Calculated properties

We ran r2SCAN on r2SCAN+rVV10 geometries on a Co atom (bonded to 4 C, and to 3 Al of the surface) of intact adsorbed CoCp(CO)2 on adsorbate-free Al (111) facet (coverage 0.91 per nm²) (remark: partly dissociated, with a bond stretched by over 18%) and found that its Bader charge of Co (ground state) is -0.84 e, its Bader charge of Co (with the core hole, counting its charge) is -0.68 e and its adsorbate's gain of Bader electrons with the core hole (which overstates the charge transfer) is 0.61.
When a Ga atom (bonded to 5 O at 1.86 to 2.02 Å) in amorphous indium gallium zinc oxide with an atomic ratio of In:Ga:Zn = 1:4:1 (defect-free, quenched sample 7) is calculated with DFT (r2SCAN) (remark: such values missed their lab check; a learned potential made the glass), the quadrupole coupling C_Q of ⁷¹Ga is 11.1 MHz and the field-gradient asymmetry η is 0.56.